Q: What does r2SCAN give for the (110) surface of VRu3Si2 in P4/mmm (6.2 Å film)?
A: The computed bandgap energy is 0.00 eV.

Q: What does r2SCAN+rVV10 give for a two-dimensional crystal of CaPb2O2Cl2 in #12 (1 layer)?
A: The formation energy from the elements is -1.93 eV atom⁻¹.